First-principles data

hybrid DFT (HSE06) run on MgSnSi₂O₆(001) surface (C2/c, No. 15), 5.1 Å film finished: surface formation energy = 0.59 J m⁻²
r2SCAN+D3(BJ) run on TiS₂ (C2/m, No. 12), nanosheet, 1 layer finished: cleavage energy Ecl = 0.40 J m⁻²
hybrid DFT (HSE06) run on Rh₂NiZn₃(101̄0) surface (P3̄m1, No. 164), 10.8 Å film finished: work function = 4.51 eV
PET-OMat-S (machine-learned potential) run on PuCl₃(0001) surface (P6₃/m, No. 176), 4.2 Å film finished: surface formation energy = -0.02 J m⁻²